Computed values

| crystal | space group | case | theory | calculated E$_{g}$ [eV] | lab value |
|---|---|---|---|---|---|
| PtPdCo$_{3}$ | Imm2, No. 44 | - | DFT-HSE06 | 0.00 | - |
| CS2 | Pnma | - | B3LYP | 4.49 | - |
| Ta$_{2}$WAl | P4/mmm, No. 123 | - | DFT-HSE06 | 0.00 | - |
| Pd$_{4}$Mg$_{3}$Al | Im$\bar{3}$m, No. 229 | - | DFT-r2SCAN | 0.00 | - |
| aluminum nitride (AlN) | P6$_{3}$/mmc, No. 194 | - | HSE06@PBE | 3.01 | AlN (2H, P63mc): band gap 6.2 eV (300 K) |
| gamma-TiAl | P4/mmm | -1% uniaxial strain along [001] | DFT-HSE06 | 0.00 | unstrained TiAl (phase not stated): band gap 0 eV (metallic, no gap) |
| FeCo$_{3}$Ru$_{4}$Ni$_{6}$ | Pm, No. 6 | - | r2SCAN+rVV10 | 0.00 | - |
| LaNiAs$_{2}$ | P4/nmm, No. 129 | - | DFT-HSE06 | 0.00 | - |